Formula & System & Method & Remark & Change in s-orbital occupation in the atomic sphere relative to the same atom in the defect-free structure \\
\hline
reduced-density amorphous InGaZnO4 (ρ = 5.24 g cm⁻³) & Ga atom (with a share of the trapped electrons; neighbours O at 1.86, 1.89 and 1.90 Å; nearest metal In at 2.64 Å; 4.2 Å from the defect) at interstitial H (charge -1; as a hydroxyl; nearest metals Zn at 2.5 Å, Ga at 2.5 Å, In at 2.6 Å, In at 2.7 Å and Zn at 3.0 Å) & r²SCAN & a learned potential made the glass; metals trap two of the electrons, and in HSE06 such forms are almost never as stable as charge +1; includes a lasting rearrangement of the glass & 0.06 \\